DFT results

rMS-RPBEl predicts that RuNbGe (space group P-6m2) has a mean density of states in a window of roughly ±0.2 eV centred on E_F of 0.476 states/eV per atom and a mean Fermi velocity ⟨v_F⟩ of 5.918 10⁵ m/s. DFT-r2SCAN gives In3NAsSb (space group P3m1) (-0.5% uniaxial strain along [1-100]) (remark: doubtful) a room-temperature resistivity of 102.6 μΩ-cm. When unstrained MgSe (zinc blende, F-43m) is measured, the band gap is 4.05 eV (300 K). DFT-HSE06 gives MgSe (space group R3m) (+1.6% uniaxial strain along [1-100], other dimensions held) a calculated E_g of 3.55 eV. DFT-r2SCAN predicts that ordered Cd0.2Hg0.2Zn0.6Se (space group R3m) has an electron effective mass of 0.08 m₀. TM predicts that MgPb2SSe2 (space group P-3m1) has a calculated E_g of 0.48 eV. DFT-r2SCAN predicts that ordered SnSe0.2Te0.8 (space group C2/m) has a V/N of 31.3 Å³/atom. DFT (LDA) gives thortveitite-type In2Si2O7 a formation energy per atom of -2.55 eV per atom. SevenNet-l3i5 (machine-learned potential) gives CrSi2-type NbGe2 (remark: without LO-TO splitting) a highest phonon wavenumber at q = 0 (without LO–TO splitting) of 273 1/cm. DFT-HSE06 gives TaNbWC3 (space group Fmm2) a calculated E_g of 0.00 eV. HISS predicts that Au3RhHf2 (space group P4mm) (-1% uniaxial strain along [110]) has a mean density of states in a window of roughly ±0.2 eV centred on E_F of 0.325 states/eV per atom, a strain energy of 1.554 meV per atom and a σ_uniaxial (tensile > 0) of -2.875 GPa. DFT-HSE06 gives Hf3SrBaO8 (space group Cm) a min. optical phonon freq. at Γ (imag. as negative) of 87.23 1/cm. SevenNet-0 (machine-learned potential) gives Cd2Sn3O8 (space group C2/m) (at 3 GPa) a V/N of 13.8 Å³/atom.